First-principles data

AlSc (Pm-3m), vacancy-mediated Ca diffusion, Ca_Al + V_Al start, lowest-energy pair with Ca on the Sc site, rich limits from the elemental phases or spontaneous vacancy formation, competing phases ignored by DFT (r2SCAN) (remark: this method missed its lab check; the whole cell distorts, so it may depend on the cell's size; an upper bound; diffusion in real samples may be far faster) => activation energy for diffusion including vacancy formation in the scandium-rich limit 3.20 eV, activation energy for diffusion including vacancy formation in the aluminum-rich limit 4.19 eV
ZrC (Fm-3m), vacancy-mediated K diffusion, substitutional on the Zr site, paired with a Zr vacancy, chemical potentials limited by the elemental phases or spontaneous vacancy formation, competing compounds neglected by RPBE on r2SCAN geometries (remark: the same calculation in r2SCAN missed its lab check; a lower path may be missing; diffusion in real samples may be far faster) => activation energy for diffusion including vacancy formation in the zirconium-rich limit 6.86 eV, activation energy for diffusion including vacancy formation in the carbon-rich limit 5.98 eV
Ag (Fm-3m), Fe migration by the vacancy mechanism, on Ag's site, paired with a vacancy of Ag by optB86b-vdW on r2SCAN geometries (remark: the same calculation in r2SCAN missed its lab check on differences between solutes) => diffusion activation energy at the equilibrium vacancy concentration 1.72 eV, activation energy of diffusion at a fixed vacancy concentration 0.78 eV